Simulation summary

## Ho2RhSi3 (P63/mmc)
r2SCAN results
D_calc: 7.68 g/cc
decomposition energy (negative if stable): -35 meV per atom
total DOS at the Fermi energy: 0.25 per eV per atom

## LiGdOSe (P4/nmm)
r2SCAN results
D_calc: 6.21 g/cc
decomposition energy (negative if stable): 9 meV per atom
cohesive energy (E_coh): 5.35 eV atom⁻¹